| formula | case | method | remark | impurity segregation energy with respect to a substitutional lattice site in bulk NiAl (negative if bound) [eV] |
|---|---|---|---|---|
| Mn-for-Al substitution at the Σ5 (310)[001] symmetric tilt grain boundary in NiAl of CsCl type | solute on the Al site 1.3 Å away from the interface plane, boundary area of 0.78 nm² per solute atom | r2SCAN | not checked against measurements | -0.09 |